DFT results

Formula & Symmetry & System & Theory & Remark & Result \\
\hline
ordered Ga$_{0.2}$Al$_{0.8}$P$_{0.4}$Sb$_{0.6}$ & Cm & selenium atom occupying an antimony lattice site (next to 2 Al and 2 Ga), 1 out of 9 & r2SCAN & - & a-axis length 7.199 Å; cell length b 20.62 Å; unit-cell parameter c 4.146 Å; average nearest-neighbor distance at the 4-coordinate dopant site 2.601 Å; per-atom volume change ΔV/V$_{0}$ -1.312 % \\
chalcopyrite AgAlS2 & I-42d & neutral Ag vacancy, 40-atom cell & r2SCAN & - & mean radial shift ⟨Δr⟩ of the defect's first neighbours (negative if inward) -0.118 Å; maximum host-atom displacement Δr$_{max}$ 0.132 Å \\
MoSiC$_{2}$ & R3m & neutral carbon-on-molybdenum antisite defect, supercell of 28 atoms & revTPSS & doubtful: the average over energy may be far from the value at the Fermi level itself, and can even change the other way & average DOS within approximately ±0.4 eV of the Fermi level 0.417 states/eV per atom \\
Rb$_{2}$TlBr$_{3}$ & Immm & - & PBEsol & - & calculated bandgap energy 3.6 eV \\
L12 AuCu$_{3}$ & - & antimony atom occupying a gold lattice site, 1 out of 8 & GAM & doubtful: it includes the strain energy of another functional's geometry & substitution energy E$_{sub}$ -0.2 eV \\
TaNi$_{6}$Ga & P$\bar{6}$m2 & neutral nickel vacancy (site 2 of 2), supercell of 24 atoms & SOGGA & - & average DOS within approximately ±0.4 eV of the Fermi level 0.633 states/eV per atom \\
CsSiTe3 & Cc & neutral Te vacancy (site 4 of 6), 40-atom cell, from the pure elements & PBEsol & - & ΔE$_{f}$ 1.3 eV \\
Zr6C5O & C2/m & B substituting for C (site 1 of 3), 1 in 20 & r2SCAN+SOC & doubtful: it includes the strain energy of another functional's geometry & substitution energy E$_{sub}$ 1.1 eV \\